Calculated properties

compound	symmetry	case	theory	result
La2AgCu	P4/mmm	(110) surface, 10.5 Å film	r2SCAN+SOC	surface energy 0.82 J/m²
Ca4N2ClI	R-3m	neutral V_I defect, 32-atom cell	DFT (r2SCAN)	calculated widest gap near the Fermi level 1.164 eV; calculated gap between filled and empty levels 0.039 eV